According to the learned potential PET-MAD (on structures that it relaxed and DFT didn't), CaLa2Se4 (I-42d) (ion: Ca, by: vacancy) has a vacancy-mediated Ca migration barrier (MLIP) of 3.00 eV and a 3D percolation barrier for calcium vacancy hopping, computed with a machine-learning force field (MLFF) of 3.00 eV.